DFT results

GGA-PBEsol predicts that MoSi2-type Cr2Al has a mean density of states in a window of roughly ±0.2 eV centred on EF of 0.857 states/eV per atom and a Fermi velocity averaged over the Fermi surface of 2.731 10⁵ m/s. vdW-DF-cx predicts that rock-salt CdTe (Fm-3m) has a mean density of states in a window of roughly ±0.2 eV centred on EF of 0.423 states/eV per atom, a Fermi velocity averaged over the Fermi surface of 5.484 10⁵ m/s, a Hill shear modulus of 25.19 GPa, a VRH Young's modulus of 66.09 GPa, a Hill-averaged Poisson ratio of 0.312 and a longitudinal sound velocity vl (polycrystalline) of 3.572 km s⁻¹. In the lab, CdTe (F-43m) shows a shear modulus of 14 GPa (polycrystal, 298 K), a Young's modulus of 37.3 GPa and a longitudinal speed of sound of 3.08 km/s. In the lab, CdTe (zincblende, F-43m) shows a Poisson's ratio of 0.41. GGA-PBEsol predicts that NbZrCN (P4/mmm) (at 4 GPa) has an a-axis lattice constant of 3.155 Å, a unit-cell edge length c of 4.512 Å, a crystal density of 7.771 g/cm3, a mean nearest-neighbour distance of 2.231 Å, a d_min(Zr–first shell) of 2.231 Å and a longest Zr–X distance (X = first-shell neighbor) of 2.256 Å. EAM (force field) gives Fe2Co3Pt (Cmmm) (-3% biaxial strain in the (001) plane) an E_strained − E_unstrained of 9.825 meV/atom and a mean in-plane stress σ∥ (positive = tensile) of -4.014 GPa. rev-vdW-DF2 predicts that PtPdGeSi (Pmn21) (on the lattice of PtNiGeSi) has an electronic density of states at the Fermi level N(EF) of 0.237 states/eV per atom. GGA-PBEsol gives Cu2InAlO4 (P2/m) (+0.75% uniaxial strain along [010]) an average volume per atom of 12 Å³ per atom. GGA-PBE gives TaSiC2 (P3m1) (+1.5% biaxial strain in the (0001) plane) an a-axis lattice constant of 3.275 Å, a unit-cell edge length c of 16.34 Å, a crystal density of 7.650 g/cm3, a mean nearest-neighbour distance of 1.980 Å, a d_min(Ta–first shell) of 2.036 Å and a longest Ta–X distance (X = first-shell neighbor) of 2.165 Å. PET-MAD-S 1.6 (machine-learned potential) predicts that HfZr4N5 (R-3m) (+3% uniaxial strain along [0001]) has an E_strained − E_unstrained of 8.383 meV/atom and a tension-positive uniaxial stress of 7.564 GPa. r2SCAN+rVV10 predicts that CdSnS2 (R3m) (+1.5% uniaxial strain along [1-100]) has an average volume per atom of 27 Å³ per atom. GGA-PBEsol gives Ga4PAs2Sb (I-42m) an aggregate shear-wave velocity VS of 2.841 km s⁻¹ and an elastic Debye temperature θD of 328.5 K. CHGNet 0.3.0 (machine-learned potential) gives SnPb3S4 (Cmmm) (at 2 GPa) (remark: without LO-TO splitting) a highest phonon wavenumber at q = 0 (without LO–TO splitting) of 222 cm^-1. GGA-PBEsol predicts that rock-salt SnS has a ΔEf of -0.5 eV/atom. When SnS (Pnma) is measured, the formation enthalpy is -100 kJ/mol (298 K).